bond-breaking step CH3OH* → CH2OH* + H* on bromine-precovered molybdenum (110), 6.2 Br nm⁻², 1.12 nm² cell by rev-vdW-DF2 (remark: this method missed its lab check on clean surfaces' barriers) → forward barrier Ea,fwd, referenced to the adsorbed reactant 1.02 eV, transition-state energy relative to the separately adsorbed products 1.02 eV, transition-state energy relative to that on the clean surface, both referenced to the gas phase 0.35 eV
reaction Ru(CH3CH)Cp(CO)2* → RuCp(CO)2* + CH3CH* on Ru(10-11) by optB88-vdW//rev-vdW-DF2 (remark: the same calculation in rev-vdW-DF2 missed its lab check; the barrier may be far too high, as the path may not begin at the reactant's lowest pose) → forward barrier Ea,fwd, referenced to the adsorbed reactant 0.72 eV
reaction Ni(iPr-dad)2* → Ni(CH3CH(CH3)NCHCHNC(CH3)CH3)(iPr-dad)* + H* on Al/Ni-terminated NiAl(110), iPr-dad: 1,4-diisopropyl-1,4-diazabutadiene by r²SCAN+rVV10//rev-vdW-DF2 (remark: the same calculation in rev-vdW-DF2 missed its lab check) → forward barrier Ea,fwd, referenced to the adsorbed reactant 0.27 eV, Ea,app (from the gas-phase reactant) -0.96 eV
COOH(a) → CO(a) + OH(a) on the iridium (211) surface by r²SCAN+rVV10//rev-vdW-DF2 (remark: the same calculation in rev-vdW-DF2 missed its lab check) → forward barrier Ea,fwd, referenced to the adsorbed reactant 0.46 eV
W(CH3)Br(a) → W(CH3)(a) + Br(a) on the W(110) facet by RPBE//rev-vdW-DF2 → forward barrier Ea,fwd, referenced to the adsorbed reactant 0.56 eV
the reaction cyclo[CH(SiCl)CHCHCHCH]* → cyclo[CH(Si)CHCHCHCH]* + Cl* on Si-terminated NiSi2(111) by RPBE//rev-vdW-DF2 → forward barrier Ea,fwd, referenced to the adsorbed reactant 0.57 eV
decomposition RhH* ⟶ Rh* + H* over Al/Rh-terminated RhAl(110) by RPBE//rev-vdW-DF2 → forward barrier Ea,fwd, referenced to the adsorbed reactant 0.14 eV
reaction AlH(N(CH3)2)* → Al(N(CH3)2)* + H* on Al-terminated θ-CuAl2(001) by optB88-vdW//rev-vdW-DF2 (remark: the same calculation in rev-vdW-DF2 missed its lab check) → forward barrier Ea,fwd, referenced to the adsorbed reactant 0.87 eV